Calculated properties

1. Ni₆BSi₂ (P-62m), +0.8% [0001] uniaxial strain: PBEsol a-axis length 6.059 Å, unit-cell edge length c 2.827 Å, density 7.744 g/cm3, average distance from each atom to its closest neighbor 2.213 Å, shortest Ni–X distance (X in the first shell) 2.051 Å, distance from nickel to the furthest atom in its first coordination sphere 2.827 Å; vs lab value: unstrained Ni6BSi2 (Fe2P type (C22), P-62m): a = 6.105, c = 2.875 Å
2. TiZr₃N₂ (Pm), biaxially strained by -2.4% in the (010) plane: rev-vdW-DF2 density of states within about 0.4 eV of the Fermi energy 0.545 states/eV per atom
3. Co2Ni2SnSi7 (Fmm2): PBE density of states within about 0.4 eV of the Fermi energy 0.231 states/eV per atom
4. TaScO₄ (I-4m2): WC (remark: doubtful: it includes the strain energy of another functional's geometry) heat of formation -3.2 eV/atom
5. Sn3C2Ge (P3m1): PBE density of states within about 0.4 eV of the Fermi energy 0.154 states/eV per atom
6. ZrHf₂CN₂ (C2): SevenNet-0 (machine-learned potential) heat of formation -1.5 eV/atom
7. trigonal NbLiO₃: SevenNet-l3i5 (machine-learned potential) heat of formation -2.5 eV/atom; vs lab value: formation enthalpy = -1338 kJ/mol
8. GaAlY₆N₈ (C2/m): LDA density 6.088 g/cm3, average distance from each atom to its closest neighbor 2.298 Å, a-axis length 21.29 Å, b 3.320 Å, unit-cell edge length c 5.751 Å, conventional-cell β 95.16 °
9. RhCo2Ag (P3m1): PBEsol heat of formation 0.2 eV/atom
10. KLiTa2O6 (R32), at 4.5 GPa: PBEsol a-axis length 5.423 Å, unit-cell edge length c 13.65 Å, density 7.219 g/cm3, average distance from each atom to its closest neighbor 2.047 Å, shortest O–X distance (X in the first shell) 1.959 Å, distance from oxygen to the furthest atom in its first coordination sphere 1.992 Å
11. CdIn (Pmmn): PBE+D3 density of states within about 0.2 eV of the Fermi energy 0.428 states/eV per atom
12. Pb5S4Se (C2/m), +3% biaxial strain in the (001) plane: LDA theoretical E_gap 0.0 eV
13. Au₈PdMg₃ (P-4m2): EAM (force field) wavenumber of the lowest-lying optical phonon at the Brillouin zone centre (negative if imaginary) 18.77 cm⁻¹
14. Si₈GeCSn₆ (Cm), +2.4% [001] uniaxial strain: PET-OMat-S (machine-learned potential) atomic volume 24 Å3/atom
15. GaAlIn₂O₆ (R3), biaxially strained by -2% in the (0001) plane: PET-OMat-S (machine-learned potential) atomic volume 11 Å3/atom
16. NbSi₇C₈ (P3m1): LDA atomic volume 11 Å3/atom
17. PdTaGe (P-62m): PBEsol (remark: doubtful: it includes the strain energy of another functional's geometry) heat of formation -0.3 eV/atom
18. Sn₂OS (P-4m2), with the lattice vectors of Pb₂OS: LDA (remark: doubtful: the gap is so narrow that the bands may be crossed or inverted) theoretical direct band gap 0.244 eV
19. InAlO₃ (R3c), under 10 GPa pressure: PBE effective mass of electrons 0.30 m_e
20. W₂Se₃Te, 2D slab, uniaxial strain of +0.75% in the sheet plane, transverse to the shortest primitive vector: PBEsol (remark: doubtful) ionization potential 5.2 eV
21. BiI (Pm-3m): PBE (remark: doubtful: it includes the strain energy of another functional's geometry) ΔE relative to C2/m 567.8 meV atom⁻¹
22. HoMn3Sn2 (P-62m): PBE a-axis length 9.557 Å, unit-cell edge length c 4.284 Å
23. MoSe₂, 2D slab, uniaxial strain of +2.4% in the sheet plane, transverse to the shortest primitive vector: PBEsol theoretical E_gap 1.5 eV
24. RhMnLiO₄ (Imma), +1% [100] uniaxial strain: PBE+U largest on-site spin moment 3.054 μB